Calculated properties

## formation of the PBr⁺/F⁻ ion pair in electron collisions with free PFBr molecules
B2GP-PLYP-D3(BJ)//ωB97X-D3(BJ) results
remark: not checked against measurements
minimum energy thermochemically required for the reaction at 0 K: 10.30 eV

## reaction AlBr₃(CO)(g) + e⁻ → AlBr₃⁺(g) + CO(g) + 2e⁻
PBE0-D3(BJ)//ωB97X-D3(BJ) results
remark: not checked against measurements
minimum energy thermochemically required for the reaction at 0 K: 10.80 eV

## gas-phase ion-pair formation e⁻ + BF3(NHMe2) → BF3⁻ + HNMe2⁺ + e⁻
ωB97M-V//ωB97X-D3(BJ) results
remark: not checked against measurements
minimum energy thermochemically required for the reaction at 0 K: 9.96 eV

## gas-phase dissociative ionization e⁻ + ZnMe(NCO) → ZnMe + NCO⁺ + 2 e⁻
ωB97M-V//ωB97X-D3(BJ) results
remark: not checked against measurements
minimum energy thermochemically required for the reaction at 0 K: 16.27 eV

## the gas-phase dissociative electron attachment e⁻ + TaH → Ta + H⁻
PBE0-D3(BJ)//ωB97X-D3(BJ) results
remark: not checked against measurements; a ground state's spin is unsure; an atom's spin-orbit lowering may be too small
minimum energy thermochemically required for the reaction at 0 K: 1.73 eV

## gas-phase dissociative ionization e⁻ + AlH(NMe3) → Al(NMe3) + H⁺ + 2 e⁻
CCSD(T)//ωB97X-D3(BJ) results
remark: not checked against measurements
minimum energy thermochemically required for the reaction at 0 K: 16.75 eV

## the gas-phase dissociative electron attachment e⁻ + GaH(NMe2) → GaH⁻ + NMe2
ωB97M-V//ωB97X-D3(BJ) results
remark: not checked against measurements
minimum energy thermochemically required for the reaction at 0 K: 1.49 eV

## gas-phase electron-impact dissociative ionization e + NF₂Cl → NF₂⁺ + Cl + 2e
r2SCAN-D4//ωB97X-D3(BJ) results
remark: not checked against measurements
minimum energy thermochemically required for the reaction at 0 K: 13.15 eV

## Hf(OH)₂⁻ formation through loss of neutral OH in DEA to gaseous Hf(OH)₃
ωB97M-V//ωB97X-D3(BJ) results
remark: not checked against measurements
minimum energy thermochemically required for the reaction at 0 K: 5.23 eV

## gas-phase dissociative ionization e⁻ + C7F8 → C7F7⁺ (SMILES F[C](F)c1c(F)c(F)c(F)c(F)c1F) + F + 2 e⁻, parent molecule: octafluorotoluene
B2GP-PLYP-D3(BJ)//ωB97X-D3(BJ) results
remark: this method's mean absolute error is over its lab check's limit
minimum energy thermochemically required for the reaction at 0 K: 12.45 eV

## gas-phase dissociative ionization e⁻ + GaH2(NMe2) → GaH(NMe2)⁺ + H + 2 e⁻
CCSD(T)//ωB97X-D3(BJ) results
remark: not checked against measurements
minimum energy thermochemically required for the reaction at 0 K: 10.08 eV

## gas-phase dissociative ionization e⁻ + SnMe3I → SnMe3 + I⁺ + 2 e⁻
PBE0-D3(BJ)//ωB97X-D3(BJ) results
remark: not checked against measurements
minimum energy thermochemically required for the reaction at 0 K: 13.44 eV

## the gas-phase dissociative ionization e⁻ + SiH3(iPr) → SiH2(iPr) + H⁺ + 2 e⁻
CCSD(T)//ωB97X-D3(BJ) results
remark: not checked against measurements
minimum energy thermochemically required for the reaction at 0 K: 17.53 eV

## the gas-phase dissociative electron attachment e⁻ + BMe2(OH) → BMe(OH) + CH3⁻
PBE0-D3(BJ)//ωB97X-D3(BJ) results
remark: not checked against measurements
minimum energy thermochemically required for the reaction at 0 K: 4.36 eV

## gas-phase ion-pair formation e⁻ + In(NEtMe)2 → In(NEtMe)⁻ + NEtMe⁺ (rearranged) + e⁻
ωB97M-V//ωB97X-D3(BJ) results
remark: not checked against measurements
minimum energy thermochemically required for the reaction at 0 K: 5.73 eV

## gas-phase dissociative electron attachment e⁻ + Si(tBu)Cl3 → SiCl3 + tBu⁻
B2GP-PLYP-D3(BJ)//ωB97X-D3(BJ) results
remark: not checked against measurements
minimum energy thermochemically required for the reaction at 0 K: 3.78 eV

## gas-phase dissociative ionization e⁻ + Rh(acac)(C2H4)2 → Rh(acac)(C2H4)⁺ + C2H4 + 2 e⁻, acac: acetylacetonato
B2GP-PLYP-D3(BJ)//ωB97X-D3(BJ) results
remark: not checked against measurements
minimum energy thermochemically required for the reaction at 0 K: 9.13 eV

## the gas-phase dissociative ionization e⁻ + PO(OH) → PO⁺ + OH + 2 e⁻
r2SCAN-D4//ωB97X-D3(BJ) results
remark: not checked against measurements
minimum energy thermochemically required for the reaction at 0 K: 13.26 eV

## gas-phase dissociative electron attachment e⁻ + Ta(NEt)H3 → Ta(NEt)H2⁻ + H
B2GP-PLYP-D3(BJ)//ωB97X-D3(BJ) results
remark: not checked against measurements; a ground state's spin is unsure
minimum energy thermochemically required for the reaction at 0 K: 2.75 eV

## formation of the SiFI⁺/Cl⁻ ion pair in electron collisions with free SiFClI molecules
PBE0-D3(BJ)//ωB97X-D3(BJ) results
remark: not checked against measurements
minimum energy thermochemically required for the reaction at 0 K: 8.80 eV

## gas-phase dissociative electron attachment e⁻ + Se(OH)(OiPr) → Se(OH)⁻ + OiPr
PBE0-D3(BJ)//ωB97X-D3(BJ) results
remark: not checked against measurements
minimum energy thermochemically required for the reaction at 0 K: 0.72 eV

## the gas-phase ion-pair formation e⁻ + MoHF3 → MoHF2⁺ + F⁻ + e⁻
r2SCAN-D4//ωB97X-D3(BJ) results
remark: not checked against measurements
minimum energy thermochemically required for the reaction at 0 K: 10.96 eV

## formation of the SnBr₂⁺/F⁻ ion pair in electron collisions with free SnFBr₂ molecules
r2SCAN-D4//ωB97X-D3(BJ) results
remark: not checked against measurements
minimum energy thermochemically required for the reaction at 0 K: 9.23 eV

## gas-phase dissociative electron attachment e⁻ + nPrCOOH → CH3CH2CHC(O)OH⁻ + H, parent molecule: butyric acid
r2SCAN-D4//ωB97X-D3(BJ) results
remark: not checked against measurements
minimum energy thermochemically required for the reaction at 0 K: 2.28 eV

## the gas-phase dissociative electron attachment e⁻ + InCl2(OMe) → InCl(OMe)⁻ + Cl
B2GP-PLYP-D3(BJ)//ωB97X-D3(BJ) results
remark: not checked against measurements
minimum energy thermochemically required for the reaction at 0 K: 0.65 eV

## gas-phase dissociative electron attachment e⁻ + Ru(chd)(CO) → Ru(CO)⁻ + chd, chd: 1,3-cyclohexadiene
PBE0-D3(BJ)//ωB97X-D3(BJ) results
remark: not checked against measurements
minimum energy thermochemically required for the reaction at 0 K: 1.56 eV

## electron attachment to an isolated FeO(OH) molecule with dissociation into neutral FeO and the OH⁻ anion
ωB97M-V//ωB97X-D3(BJ) results
remark: not checked against measurements; a ground state's spin is unsure
minimum energy thermochemically required for the reaction at 0 K: 2.07 eV

## dissociative electron capture by gaseous SnF(NH₂) to give Sn(NH₂) + F⁻
PBE0-D3(BJ)//ωB97X-D3(BJ) results
remark: not checked against measurements
minimum energy thermochemically required for the reaction at 0 K: 1.88 eV

## gas-phase dissociative ionization e⁻ + HfCp(NH2) → Hf(NH2) + Cp⁺ + 2 e⁻
r2SCAN-D4//ωB97X-D3(BJ) results
remark: not checked against measurements
minimum energy thermochemically required for the reaction at 0 K: 12.52 eV

## Ru(CO)₂(PH₃)⁻ formation through loss of neutral CO in DEA to gaseous Ru(CO)₃(PH₃)
B2GP-PLYP-D3(BJ)//ωB97X-D3(BJ) results
remark: not checked against measurements
minimum energy thermochemically required for the reaction at 0 K: 0.53 eV

## gas-phase dissociative electron attachment e⁻ + SiF3(NEtMe) → SiF2(NEtMe) + F⁻
CCSD(T)//ωB97X-D3(BJ) results
remark: not checked against measurements
minimum energy thermochemically required for the reaction at 0 K: 3.71 eV

## the gas-phase dissociative ionization e⁻ + ZnHCl → ZnH⁺ + Cl + 2 e⁻
CCSD(T)//ωB97X-D3(BJ) results
remark: not checked against measurements
minimum energy thermochemically required for the reaction at 0 K: 12.51 eV